Compound & Symmetry & System & Method & Calculated least direct gap by G0W0, before the exciton [eV] \\
\hline
Ca7Ge4Cl28 & P-1 & gap: G0W0 & G0W0@r2SCAN & 6.89 \\
In4GeP4F24Cl2 & C2, #5 & gap: G0W0 & G0W0@r2SCAN & 7.45 \\